Simulation summary

PtHf3S8, neutral sulfur vacancy (site 2 of 4) in a sheet, 36 atoms per supercell, pure elements as reference
functional: DFT-PBEsol
formation energy E_f: 2.63 eV

monoclinic CoY3Te (space group P21/m), (010)-oriented surface, film 5.8 angstroms in thickness
functional: vdW-DF-cx
calculated band gap: 0.00 eV

tetragonal PbSe2 (space group I4/mcm)
functional: HISS
calculated largest gap near E_F: 0.452 eV
calculated energy separation between the highest filled and lowest empty states: 0.452 eV

tetragonal Au4Nb (space group I4/m)
functional: PBEsol+DMFT
largest local d moment surviving at long times in the paramagnet: 0.471 μB
largest instantaneous d-shell magnetic moment: 1.845 μB
quasiparticle mass enhancement: 1.250